Computed values

* Fm-3m NaBr(100) on R-3m RbHoSe2(10-11): r2SCAN+rVV10 work of separation 0.238 J/m², shortest distance across 2.84 Å, interface dipole 0.583 eV